DFT results

* a free-standing (010) film of 6 cation layers cut from monoclinic (P21/c) ZrO2, with 1 × (3 O replaced by 2 N) on each face per 27 Å² cell: r2SCAN+rVV10 (remark: not checked against measurements; the k-mesh can miss a band edge) E_vac − E_VBM averaged over both surfaces 7.19 eV, average electron affinity (EA) of the top and bottom surfaces 4.25 eV, calculated VBM–CBM gap (counting any surface states) 2.95 eV